r2SCAN+rVV10 run on perovskite CaTiO3 with 2 Y for Ca and 1 Ca vacancy in 8 formula units, lowest arrangement found, stress-free, space group Pm, pseudocubic axes a ≤ b ≤ c (remark: not checked against measurements; the perovskite cell's tilts and polarity may come from its cation order) finished: mean bridging-anion bond angle between neighbouring octahedra = 152.3 degrees, max. cell-angle deviation from 90° = 1.3 degrees
transition-state theory on RPBE with r2SCAN+rVV10's prefactor run on single Cu adatom on a 1-ML pseudomorphic Pd overlayer on Ru(0001) (remark: not checked against measurements; the added element's arrangement is assumed; only a scale, as the barrier is under 3 kT) finished: hop frequency per pathway in the easiest direction at 100 °C = 1.7e+11 s⁻¹, hop frequency per pathway in the easiest direction at 250 °C = 3.4e+11 s⁻¹, hop frequency per pathway in the easiest direction at 400 °C = 5.1e+11 s⁻¹
PBE0-D3(BJ)//ωB97X-D3(BJ) run on the gas-phase ion-pair formation e⁻ + GeH2(CO) → GeH2⁻ + CO⁺ + e⁻ (remark: not checked against measurements) finished: thermochemical threshold at 0 K = 13.73 eV
ωB97M-V//ωB97X-D3(BJ) run on gaseous aniline finished: vertical ionization potential = 7.92 eV, adiabatic ionization potential = 7.58 eV
rev-vdW-DF2 run on CH3C(CH)(CH2)NH2* → CH3C(C)(CH2)NH2* + H* on the Mo/N-terminated β-Mo2N(001) surface (remark: not checked against measurements) finished: reaction energy E_rxn, non-interacting separate adsorbates = -0.25 eV
PBE0-D3(BJ)//ωB97X-D3(BJ) run on BCl3 + HI → BCl2I + HCl (gas-phase protonolysis) finished: ΔH_rxn at 298 K = 25.8 kJ mol⁻¹
r²SCAN run on 4H-silicon carbide, N_i–H_i center, 4H polytype, charge 0, Cs symmetry, local vibrational mode: the highest of 8, mainly a stretch of C-H finished: fraction of the mode's kinetic energy localized on the defect's H atom = 0.93, fraction of the mode's kinetic energy on a C atom 1.09 Å from the defect's H atom = 0.07, tilt of the defect H atom's oscillation direction away from the c-axis = 42 degrees
r²SCAN run on amorphous In-Ga-Zn oxide (In:Ga:Zn = 1:1:2), Zn atom (bonded to 4 O; 3.34 Å from the defect) at an O vacancy holding two H (charge 0; as two H on metals; the missing O was bonded to 1 In, 1 Ga and 2 Zn; nearest metals In at 1.9 Å, Zn at 2.4 Å, Zn at 2.4 Å, Ga at 2.7 Å and Zn at 3.4 Å) (remark: not checked against measurements; a learned potential made the glass; includes a lasting rearrangement of the glass; with the core hole its sign may differ) finished: initial-state contribution to the Zn 1s binding energy shift from the average over Zn atoms in the defect-free film = 0.33 eV, Zn 1s binding energy shift without final-state effects, relative to the same atom in the absence of the defect = 0.13 eV
PBEsol + a wind-force scattering model run on orthorhombic iridium monosilicide (Pnma, orthorhombic), jump of one matrix silicon atom into an adjacent vacant silicon site, jump vector (0, -1, 0) in fractional coordinates, jump length 3.27 Å (remark: the same calculation in r2SCAN missed its lab check; the crystal distorts easily, so it may depend on the cell; may depend on the cell's size; its sign is often wrong in transition metals; the jump passes through an intermediate minimum) finished: electromigration wind-force coefficient K, Z*_wind × ρ, with j parallel to the jump vector (negative = force in the direction of electron flow) = 467 μΩ-cm
PBEsol ΔSCF on r2SCAN+rVV10 geometries run on bare W(110), surface W atom (bonded to 10 W, and to Cl and Mo of the adsorbate; level with the adsorbate-free surface's top heavy atom; one of 2 alike) beside reacted MoO2Cl2 (split into ClMoO2 (on W) and Cl (on W)), coverage 0.88 per nm² (remark: its lab check passed, but had no case like this; other products may be lower) finished: W 4f7/2 core-electron binding energy (CEBE) from EF on a scale anchored to one measured line = 31.16 eV, binding energy offset of the tungsten 4f7/2 photoemission peak from the substrate's own peak = -0.23 eV
HSE06 on r2SCAN geometries run on InGaZnO4:Y (R3m, 25% substitution on the Zn site, [Y] = 3.1×10²¹ cm⁻³), crystal with separate Ga and Zn layers, neutral dopants in a periodic supercell, undoped r2SCAN lattice parameters, without SOC (remark: not checked against measurements) finished: Fermi energy measured from the bottom of the conduction band in the dopant-free host with as many added electrons and a uniform neutralizing background = 2.116 eV
PBEsol ΔSCF on r2SCAN+rVV10 geometries run on adsorbate-free Co (0001) facet, B atom (in BCl; bonded to Cl, and to 3 Co of the surface) of reacted BCl3 (split into BCl (on Co) and 2 × Cl (on Co)), surface concentration Γ = 1.19 nm⁻² (remark: its lab check passed, but had no case like this; other products may be lower) finished: B 1s core-electron binding energy (CEBE) from EF on a scale anchored to one measured line = 189.38 eV
LAK on r2SCAN geometries run on 4H-SiC (P63mc) with As on 0.781% of the Si sites (3.8×10²⁰ cm⁻³), periodic array of neutral dopants, site beside 4 C (quasi-cubic), at the undoped r2SCAN lattice, site symmetry 3m, no spin-orbit coupling (remark: the same calculation in HSE06 missed its lab check; another form is close in energy, and other methods may prefer it) finished: electron effective mass from the plasma frequency = 0.449 m_e, unscreened free-carrier plasma energy = 1.08 eV
PBEsol on rescaled r2SCAN geometries run on Ru2Si (Pnma), free-standing 0.62 nm thick (001) film, 10 atomic layers, both faces Si-terminated and cut 0.24 Å above the next Ru layer, 300 K, current along [010] (remark: not checked against measurements) finished: ballistic conductance normalised to width = 5.11 G₀/nm, Sharvin conductance per unit cross section GSh/A = 0.645 ×10¹⁵ S/m², ballistic conductance per unit area relative to bulk = 0.859, σ/σ_bulk (same constant τ) = 0.709
r2SCAN on HSE06 geometries run on aluminum nitride, H_i–C_N center, charge -1, spin 1/2, about Cs symmetry, nucleus: N with 4 Al at 1.87 to 1.90 Å, 2.62 Å from the atom with the most spin (remark: this charge is never the stable one) finished: ¹⁴N NQCC = 0.10 MHz, atomic spin population (Voronoi partitioning) = 0.032 electrons
RPA@PBEsol//r2SCAN+rVV10 run on EtOH adsorbed on dried amorphous SiO2, with strained, exposed Si and 1.4 free OH per nm², intact molecule, surface coverage 0.69 nm^-2 (remark: the same calculation in CCSD(T)-corrected RPA+rSE missed its lab check; one small patch, and a learned potential made the glass; the surface is metastable, as it has a lower form) finished: E_ads (negative for stable adsorption) = -1.31 eV